Relaxed structures from a DFT study of the reaction O-SbCl2* + H2O + H2O → O-SbCl(OH)* + HCl + H2O (co-reactant's ligand exchange; following O-H* + SbCl3 → O-SbCl2* + HCl; the grafted Sb is bonded to one O of the surface) on α-cristobalite SiO2(101) with 4.9 single silanols per nm²

They can include metastable forms and reference structures, such as a clean host or a free molecule. Learned potentials proposed many of the starting structures, and made any amorphous part.

A slab (ClH16O65SbSi32), relaxed in r2SCAN+rVV10 with the first 40 atoms held:
115
Lattice="12.8567 0 0 -2.0524 12.6918 0 0 0 25" pbc="T T F"
H 7.08 2.814 6
H 3.353 5.987 6
H -0.375 9.16 6
H 8.755 12.333 6
H 1.73 0.184 6.474
H 10.859 3.357 6.474
H 7.132 6.53 6.474
H 3.405 9.703 6.474
O 5.86 1.102 7.332
O 2.133 4.275 7.332
O 11.262 7.448 7.332
O 7.535 10.621 7.332
Si 6.589 2.542 7.355
Si 2.862 5.715 7.355
Si -0.866 8.888 7.355
Si 8.264 12.061 7.355
Si 2.254 0.294 7.843
O 9.266 0.518 7.774
Si 11.383 3.467 7.843
O 5.539 3.691 7.774
Si 7.656 6.64 7.843
O 1.812 6.864 7.774
Si 3.929 9.813 7.843
O 10.942 10.037 7.774
O 0 2.816 7.898
O 9.129 5.989 7.898
O 5.402 9.162 7.898
O 1.675 12.335 7.898
Si 5.232 0.017 8.345
O 2.383 1.84 8.29
Si 1.505 3.19 8.345
O 11.512 5.013 8.29
Si 10.634 6.363 8.345
O 7.785 8.186 8.29
Si 6.907 9.536 8.345
O 4.058 11.358 8.29
O 7.806 2.577 8.414
O 4.078 5.75 8.414
O 0.351 8.923 8.414
O 9.48 12.096 8.414
Si 9.103 1.719 8.851
O 10.409 2.671 8.865
Si 5.378 4.894 8.851
O 6.682 5.846 8.864
Si 1.651 8.067 8.854
O 2.955 9.019 8.863
Si 10.775 11.237 8.853
O -0.775 12.189 8.865
O 5.259 0.644 9.835
O 1.525 3.801 9.84
O 10.674 6.986 9.833
O 6.954 10.18 9.819
O 8.881 1.157 10.347
O 5.181 4.328 10.35
O 10.535 10.667 10.344
O 1.469 7.508 10.361
O 9.262 5.262 11.226
O 5.533 8.463 11.2
O 1.758 11.658 11.228
Si 4.605 0.374 11.285
O 0.088 2.119 11.278
Si 0.884 3.529 11.292
Si 10.021 6.693 11.273
Si 6.295 9.892 11.255
O -0.14 4.733 11.644
O 8.981 7.874 11.629
O 5.255 11.074 11.601
O 3.605 1.587 11.655
Si 9.392 1.303 11.875
Si 5.687 4.515 11.876
Si 1.966 7.719 11.89
Si 11.06 10.816 11.869
O 10.862 0.663 12.031
O -0.322 10.182 11.989
O 7.159 3.885 12.069
O 3.439 7.103 12.111
O 9.531 2.858 12.32
O 5.812 6.073 12.287
O 2.06 9.271 12.31
O -1.685 12.366 12.314
O 5.766 0.347 12.417
Si 12.392 1.052 12.376
O 2.044 3.539 12.417
Si 8.699 4.243 12.359
O 11.178 6.696 12.407
Si 4.989 7.46 12.358
O 7.459 9.903 12.377
Si 1.187 10.636 12.359
O 8.353 0.514 12.827
Si 3.393 2.725 12.792
O 4.654 3.732 12.834
Si -0.322 5.89 12.758
O 0.93 6.902 12.835
Si 8.76 9.021 12.754
O 10.046 9.997 12.833
Si 5.048 12.185 12.76
O 8.866 4.962 13.817
O 5.199 8.191 13.802
O 1.249 11.349 13.786
O -0.253 1.657 13.87
H 12.356 2.571 14.042
O -0.542 5.144 14.199
H 6.094 8.152 14.168
O 8.399 8.313 14.176
H 4.923 10.49 14.216
O 4.819 11.45 14.191
O 3.268 2.07 14.269
H 9.703 4.817 14.269
H 8.704 7.407 14.299
H 2.422 1.726 14.593
H -0.029 5.462 14.945
Sb 1.992 12.19 15.387
O 2.286 0.17 15.938
H -0.423 12.161 16.028
Cl 1.86 10.149 16.61
